Zn2SnO4 (P4122) doped with H on 1.56% of the O sites (7.7×10²⁰ cm⁻³) (periodic array of neutral dopants, site beside 3 Zn and 1 Sn, at the undoped r2SCAN lattice, site symmetry 1) was studied in r2SCAN (remark: not checked against measurements), where its change from spin-orbit coupling in the Fermi level's depth in the band (undoped host with as many electrons in rigid bands) equals 0.000 eV. Within optB88-vdW//rev-vdW-DF2, the surface reaction (CH3)2NNH2* → N(CH3)2* + NH2* on Ru(0001) precovered with 1.3 PhEt/nm² (1.59 nm² cell, PhEt: ethylbenzene) (remark: the same calculation in rev-vdW-DF2 missed its lab check on clean surfaces' barriers) is found to have an activation barrier from the adsorbed reactant of 0.31 eV.